Calculated properties

With r2SCAN on r2SCAN+rVV10 geometries, we obtain for an F atom (bonded to Ga of the surface; accepting an H bond from O) of reacted F2 (split into F (on Ga and Zn) and F (on Ga)) on InGaZnO₄ (amorphous, 6.9 surface OH per nm²) (coverage 0.86 per nm²) (remark: one small patch, and a learned potential made the glass; the surface is metastable, as it has a lower form; other products may be lower) a Q_Bader of F (ground state) of -0.75 e, a Bader charge of F with the core hole (hole charge included) of 0.02 e and an adsorbate Bader electron gain in the core-hole state (overstates charge transfer) of 0.24. With ωB97M-V/SMD//B3LYP-D4, we obtain for the aqueous cleavage of the Si-Ge bond of Si(OSiH3)3-GeH3 (a cluster model of SiGe under its native oxide) by F⁻ (3 further explicit waters, etchant at 1 mol/L, associative path) (remark: this method missed its lab check) a Gibbs free energy of the reactant complex relative to the separated reactants at 25 °C of 42.7 kJ mol⁻¹, a Gibbs energy change from the separated reactants to the first intermediate (adduct) at 25 °C of 24.6 kJ mol⁻¹, a Gibbs energy at 25 °C of the second transition state, where the silicon–germanium bond breaks, referenced to infinitely separated reactants of 41.9 kJ mol⁻¹, a relative free energy of the bond-cleaved second intermediate bearing a new group on its center (25 °C, sum of isolated reactants set to zero) of 18.4 kJ mol⁻¹, a Gibbs free energy of TS3 (Si-O bond formation) relative to the separated reactants at 25 °C of 35.3 kJ mol⁻¹ and a free-energy change for forming the third intermediate (cleaved bond, new group at the reaction centre) from the separated reactants at 25 °C of 34.5 kJ mol⁻¹.